Computed values

[rev-vdW-DF2] individual manganese adatom on the surface of monolayer 1T-HfS₂ (remark: the same calculation in r2SCAN+rVV10 missed its lab check on barriers): Ed (hopping, easiest direction) = 0.692 eV
[r2SCAN+rVV10] single Ir adatom on the Cu(111) surface (remark: this method missed its lab check on barriers): Ed (hopping, easiest direction) = 0.036 eV
[PBEsol] adsorbed Cu monomer on O-modified Ru(0001) (¼ ML O) (remark: not checked against measurements; the added element's arrangement is assumed): Ed (hopping, easiest direction) = 0.264 eV
[r2SCAN+rVV10] a single Ru adatom on Mo(110) with Ge in a quarter of its top layer (remark: not checked against measurements; the added element's arrangement is assumed): Ed (hopping, easiest direction) = 0.708 eV, activation energy for adatom exchange with a surface atom = 0.442 eV
[RPBE] a single Rh adatom on Rh(111) with Pb in a quarter of its top layer (remark: not checked against measurements; the added element's arrangement is assumed): Ed (hopping, easiest direction) = 0.551 eV, activation energy for adatom exchange with a surface atom = 0.936 eV
[rev-vdW-DF2] single Mn adatom on 1L-WSe₂ (remark: the same calculation in r2SCAN+rVV10 missed its lab check on barriers): Ed (hopping, easiest direction) = 0.092 eV
[RPBE] single Sb adatom on the Ag(111) surface (remark: the same calculation in r2SCAN+rVV10 missed its lab check on barriers): Ed (hopping, easiest direction) = 0.054 eV
[r2SCAN+rVV10] a single Rh adatom on graphene (remark: this method missed its lab check on barriers): Ed (hopping, easiest direction) = 0.127 eV
[HSE06//r2SCAN+rVV10] a single Rh adatom on monolayer MoS2 (remark: the same calculation in r2SCAN+rVV10 missed its lab check on barriers): Ed (hopping, easiest direction) = 0.666 eV
[RPBE] single N adatom on the Ir(111) surface (remark: the same calculation in r2SCAN+rVV10 missed its lab check on barriers): Ed (hopping, easiest direction) = 0.638 eV
[r2SCAN+rVV10] Si/β-Si₃N₄(0001) (single adatom, clean surface) (remark: this method missed its lab check on barriers; the adatom is metastable, as it's lower once it enters or rearranges the surface; it may sink or react before it hops; the program warned about an electronic state; the surface is metastable, as it has a lower form): Ed (hopping, easiest direction) = 1.225 eV
[PBEsol] single W adatom on uncoated InP(110) (remark: the same calculation in r2SCAN+rVV10 missed its lab check on barriers; the adatom is metastable, as it's lower once it enters or rearranges the surface; it may sink or react before it hops; it lies within the top layers, so is no ordinary adatom; assumes that the spin changes freely along the path): Ed (hopping, easiest direction) = 1.492 eV
[RPBE] single N adatom on uncoated TiN(100) (remark: the same calculation in r2SCAN+rVV10 missed its lab check on barriers): Ed (hopping, easiest direction) = 0.661 eV
[r2SCAN+rVV10] a single Mo adatom on Co(0001) with Mo in a quarter of its top layer (remark: not checked against measurements; the added element's arrangement is assumed): Ed (hopping, easiest direction) = 0.221 eV
[HSE06//r2SCAN+rVV10] a single Ag adatom on Si(100)-(2×1), with one Cl on each dimer atom (remark: the same calculation in r2SCAN+rVV10 missed its lab check on barriers; may depend on the cell and k-mesh): Ed (hopping, easiest direction) = 0.217 eV, second-lowest directional hopping barrier for surface diffusion = 0.538 eV
[PBEsol] a single Ir adatom on bare MgO(100) (remark: the same calculation in r2SCAN+rVV10 missed its lab check on barriers): Ed (hopping, easiest direction) = 0.661 eV
[RPBE] lone Mo adatom on the Ir-alloyed Ta(110) surface, with Ir in 25% of top-layer sites (remark: not checked against measurements; the added element's arrangement is assumed): Ed (hopping, easiest direction) = 1.450 eV, activation energy for adatom exchange with a surface atom = 1.174 eV
[PBEsol] lone W adatom on W(110) capped with one pseudomorphic Au monolayer (remark: not checked against measurements; the adatom is metastable, as it's lower once it enters or rearranges the surface; functionals disagree on its spin; the added element's arrangement is assumed): Ed (hopping, easiest direction) = 0.684 eV, activation energy for adatom exchange with a surface atom = 0.280 eV
[RPBE] a single Nb adatom on bare θ-TaN(0001), ending in Ta (remark: the same calculation in r2SCAN+rVV10 missed its lab check on barriers): Ed (hopping, easiest direction) = 0.124 eV
[HSE06//r2SCAN+rVV10] single Ru adatom on uncoated GaAs(110) (remark: the same calculation in r2SCAN+rVV10 missed its lab check on barriers; it lies within the top layers, so is no ordinary adatom; functionals disagree on its spin): Ed (hopping, easiest direction) = 0.873 eV, second-lowest directional hopping barrier for surface diffusion = 1.673 eV
[r2SCAN+rVV10] single Cu adatom on uncoated NiAl(110) (remark: this method missed its lab check on barriers): Ed (hopping, easiest direction) = 0.418 eV
[r2SCAN+rVV10] a single Al adatom on Al(111) under 3% of biaxial compression (remark: not checked against measurements): Ed (hopping, easiest direction) = 0.029 eV